Calculated properties

Hf2ZrS6 (C2/m); r2SCAN+rVV10; rms displacement along one axis at 298 K (Hf) 0.101 Å; rms displacement along one axis at 298 K (Zr) 0.109 Å; rms displacement along one axis at 298 K (S) 0.097 Å
tetragonal LiIO3; DFT (r2SCAN); rms displacement along one axis at 298 K (Li) 0.150 Å; rms displacement along one axis at 298 K (I) 0.119 Å; rms displacement along one axis at 298 K (O) 0.161 Å
Rb2PtH6 (Fm-3m); DFT (r2SCAN); rms displacement along one axis at 298 K (Rb) 0.161 Å; rms displacement along one axis at 298 K (Pt) 0.138 Å; rms displacement along one axis at 298 K (H) 0.206 Å
Li2BeSiO4 (C2221); DFT (r2SCAN); rms displacement along one axis at 298 K (Li) 0.106 Å; rms displacement along one axis at 298 K (Be) 0.074 Å; rms displacement along one axis at 298 K (Si) 0.060 Å; rms displacement along one axis at 298 K (O) 0.076 Å
BaCa2SbP (P4mm); r2SCAN+rVV10; rms displacement along one axis at 298 K (Ba) 0.148 Å; rms displacement along one axis at 298 K (Ca) 0.129 Å; rms displacement along one axis at 298 K (Sb) 0.127 Å; rms displacement along one axis at 298 K (P) 0.114 Å
Ti2In2N (No. 166); DFT (r2SCAN); rms displacement along one axis at 298 K (Ti) 0.066 Å; rms displacement along one axis at 298 K (In) 0.088 Å; rms displacement along one axis at 298 K (N) 0.069 Å
LuSBr (No. 59); r2SCAN+rVV10; rms displacement along one axis at 298 K (Lu) 0.100 Å; rms displacement along one axis at 298 K (S) 0.100 Å; rms displacement along one axis at 298 K (Br) 0.136 Å
Nb2SnC MAX phase; DFT (r2SCAN); rms displacement along one axis at 298 K (Nb) 0.061 Å; rms displacement along one axis at 298 K (Sn) 0.074 Å; rms displacement along one axis at 298 K (C) 0.070 Å
Sr2YAg5S6 (C2/m); DFT (r2SCAN); rms displacement along one axis at 298 K (Ag) 0.160 Å; rms displacement along one axis at 298 K (Sr) 0.107 Å; rms displacement along one axis at 298 K (Y) 0.092 Å; rms displacement along one axis at 298 K (S) 0.107 Å
Tl2SiSe3 (No. 2); r2SCAN+rVV10; rms displacement along one axis at 298 K (Tl) 0.199 Å; rms displacement along one axis at 298 K (Si) 0.138 Å; rms displacement along one axis at 298 K (Se) 0.163 Å
RbYS4 (No. 125); DFT (r2SCAN); rms displacement along one axis at 298 K (Rb) 0.143 Å; rms displacement along one axis at 298 K (Y) 0.092 Å; rms displacement along one axis at 298 K (S) 0.102 Å
BiIn2S4 (No. 126); r2SCAN+rVV10; rms displacement along one axis at 298 K (Bi) 0.120 Å; rms displacement along one axis at 298 K (In) 0.133 Å; rms displacement along one axis at 298 K (S) 0.126 Å
ErPt3 (Pm-3m); DFT (r2SCAN); rms displacement along one axis at 298 K (Er) 0.065 Å; rms displacement along one axis at 298 K (Pt) 0.066 Å
Cu2ZnO3 (No. 59); DFT (r2SCAN); rms displacement along one axis at 298 K (Cu) 0.086 Å; rms displacement along one axis at 298 K (Zn) 0.095 Å; rms displacement along one axis at 298 K (O) 0.092 Å
chalcopyrite CuAlSe2 (I-42d); DFT (r2SCAN); rms displacement along one axis at 298 K (Cu) 0.129 Å; rms displacement along one axis at 298 K (Al) 0.096 Å; rms displacement along one axis at 298 K (Se) 0.095 Å
SrP2 (P21/c); DFT (r2SCAN); rms displacement along one axis at 298 K (Sr) 0.113 Å; rms displacement along one axis at 298 K (P) 0.108 Å
LaTaO4 (No. 15); DFT (r2SCAN); rms displacement along one axis at 298 K (La) 0.068 Å; rms displacement along one axis at 298 K (Ta) 0.063 Å; rms displacement along one axis at 298 K (O) 0.085 Å
Pt2VS6 (P-1); r2SCAN+rVV10; rms displacement along one axis at 298 K (Pt) 0.085 Å; rms displacement along one axis at 298 K (V) 0.109 Å; rms displacement along one axis at 298 K (S) 0.098 Å
Li2PdO2 (No. 71); DFT (r2SCAN); rms displacement along one axis at 298 K (Li) 0.108 Å; rms displacement along one axis at 298 K (Pd) 0.070 Å; rms displacement along one axis at 298 K (O) 0.079 Å
Li4TlF7 (No. 216); DFT (r2SCAN); rms displacement along one axis at 298 K (Li) 0.131 Å; rms displacement along one axis at 298 K (Tl) 0.108 Å; rms displacement along one axis at 298 K (F) 0.140 Å
huangite (CaAl6(SO4)4(OH)12); r2SCAN+rVV10; rms displacement along one axis at 298 K (Ca) 0.118 Å; rms displacement along one axis at 298 K (Al) 0.070 Å; rms displacement along one axis at 298 K (H) 0.152 Å; rms displacement along one axis at 298 K (S) 0.069 Å; rms displacement along one axis at 298 K (O) 0.086 Å
Eu4As2O (No. 139); r2SCAN+rVV10; rms displacement along one axis at 298 K (Eu) 0.114 Å; rms displacement along one axis at 298 K (As) 0.099 Å; rms displacement along one axis at 298 K (O) 0.130 Å
Sc2Hf3N4 (No. 164); DFT (r2SCAN); rms displacement along one axis at 298 K (Sc) 0.055 Å; rms displacement along one axis at 298 K (Hf) 0.052 Å; rms displacement along one axis at 298 K (N) 0.060 Å
BaSr2GaO4F (No. 140); DFT (r2SCAN); rms displacement along one axis at 298 K (Ba) 0.085 Å; rms displacement along one axis at 298 K (Sr) 0.075 Å; rms displacement along one axis at 298 K (Ga) 0.067 Å; rms displacement along one axis at 298 K (O) 0.095 Å; rms displacement along one axis at 298 K (F) 0.098 Å
Ga3AlO6 (R-3); DFT (r2SCAN); rms displacement along one axis at 298 K (Ga) 0.058 Å; rms displacement along one axis at 298 K (Al) 0.059 Å; rms displacement along one axis at 298 K (O) 0.063 Å
Ba2CrTaO6 (No. 225); r2SCAN+U; rms displacement along one axis at 298 K (Ba) 0.067 Å; rms displacement along one axis at 298 K (Cr) 0.053 Å; rms displacement along one axis at 298 K (Ta) 0.049 Å; rms displacement along one axis at 298 K (O) 0.073 Å
AgZnF6 (P-31c); DFT (r2SCAN); rms displacement along one axis at 298 K (Ag) 0.082 Å; rms displacement along one axis at 298 K (Zn) 0.092 Å; rms displacement along one axis at 298 K (F) 0.119 Å
Cs2PtF6 (No. 164); DFT (r2SCAN); rms displacement along one axis at 298 K (Cs) 0.140 Å; rms displacement along one axis at 298 K (Pt) 0.115 Å; rms displacement along one axis at 298 K (F) 0.154 Å
Ba3PtS2 (No. 71); r2SCAN+rVV10; rms displacement along one axis at 298 K (Ba) 0.105 Å; rms displacement along one axis at 298 K (Pt) 0.120 Å; rms displacement along one axis at 298 K (S) 0.108 Å
CaP2S6 (No. 15); DFT (r2SCAN); rms displacement along one axis at 298 K (Ca) 0.164 Å; rms displacement along one axis at 298 K (P) 0.119 Å; rms displacement along one axis at 298 K (S) 0.145 Å
Ca5TaN5 (No. 57); DFT (r2SCAN); rms displacement along one axis at 298 K (Ca) 0.082 Å; rms displacement along one axis at 298 K (Ta) 0.061 Å; rms displacement along one axis at 298 K (N) 0.088 Å
fluorite-type PtGa2 (No. 225); DFT (r2SCAN); rms displacement along one axis at 298 K (Pt) 0.117 Å; rms displacement along one axis at 298 K (Ga) 0.114 Å